DFT results

CuKSbI6 (C2) was studied in r²SCAN+U+rVV10, where its distance between the nearest copper and iodine atoms equals 2.58 Å, its distance between the nearest antimony and iodine atoms equals 2.85 Å and its distance between the nearest potassium and iodine atoms equals 3.70 Å. Within r²SCAN+rVV10, SnGeCl4 (C2/m) is found to have a distance between the nearest germanium and chlorine atoms of 2.68 Å and a distance between the nearest tin and chlorine atoms of 2.85 Å. Within r²SCAN+rVV10, C6H6CuN2O4 (C2/c) is found to have a distance between the nearest carbon and hydrogen atoms of 1.08 Å, a distance between the nearest carbon and oxygen atoms of 1.24 Å, a distance between the nearest carbon and nitrogen atoms of 1.33 Å and a distance between the nearest copper and oxygen atoms of 1.97 Å. TbNaP4O12 (P21/c) was studied in DFT (r2SCAN), where its distance between the nearest phosphorus and oxygen atoms equals 1.48 Å, its distance between the nearest terbium and oxygen atoms equals 2.31 Å and its distance between the nearest sodium and oxygen atoms equals 2.35 Å.